DFT results

compound & space group & case & method & remark & E_rel (reference: R3m ordering, 40% unlike pairs) [meV atom⁻¹] \\
\hline
ordered Ba0.5Sr0.5LaNO & #160 & 30% unlike-species pairs, R3m ordering & BEEF-vdW & doubtful: it includes the strain energy of another functional's geometry & 48.95 \\